Al5In3P6Sb2 [No. 8], neutral P vacancy (site 1 of 6), 48-atom host supercell by WC -> electronic DOS in a window of about ±0.4 eV centered on the Fermi energy 0.108 states/eV per atom